Simulation summary

compound  system  theory  remark  spin-state splitting E_el(septet) − E_el(quintet) [eV]
gaseous MnO⁻  quintet, anion of: manganese monoxide  B2GP-PLYP-D3(BJ)//ωB97X-D3(BJ)  spin-contaminated  -0.01
gaseous MnCl2⁺  quintet, cation of: manganese dichloride  ωB97M-V//ωB97X-D3(BJ)  -  0.46
gaseous MnCp(NH2)⁻  quintet, anion of: amido(cyclopentadienyl)manganese  r2SCAN-D4//ωB97X-D3(BJ)  -  0.23
gaseous FeOF⁺  quintet, cation of: fluorooxoiron  PBE0-D3(BJ)//ωB97X-D3(BJ)  a ground state's spin is unsure  0.21
gaseous ReCl  name: rhenium monochloride  r2SCAN-D4//ωB97X-D3(BJ)  a ground state's spin is unsure  -0.31
gaseous CrMe⁻  quintet, anion of: methylchromium  r2SCAN-D4//ωB97X-D3(BJ)  -  0.11
gaseous W(PF3)  name: (trifluorophosphine)tungsten  B2GP-PLYP-D3(BJ)//ωB97X-D3(BJ)  a ground state's spin is unsure  0.15
gaseous Mo(allyl)⁻  quintet, anion of: (allyl)molybdenum  ωB97M-V//ωB97X-D3(BJ)  a ground state's spin is unsure  0.20
gaseous FeOCl⁺  quintet, cation of: chlorooxoiron  r2SCAN-D4//ωB97X-D3(BJ)  -  0.80
gaseous Mn(CO)⁻  quintet, anion of: carbonylmanganese  B2GP-PLYP-D3(BJ)//ωB97X-D3(BJ)  -  0.19
gaseous Mo(PF3)  name: (trifluorophosphine)molybdenum  r2SCAN-D4//ωB97X-D3(BJ)  a ground state's spin is unsure  0.01